Computed values

Sc12Ni6Si [Im-3, No. 204] / r²SCAN / absolute value of eQV_zz/h at the nickel nucleus 32.8 MHz / highest pure quadrupole resonance frequency of nickel 18.2 MHz / Vzz(Si) 0.00 ×10²¹ V/m²
Bi4GeTe6S [P-3m1, No. 164] / r2SCAN+rVV10 / absolute value of eQV_zz/h at the sulfur nucleus 0.577 MHz / highest pure quadrupole resonance frequency of sulfur 0.289 MHz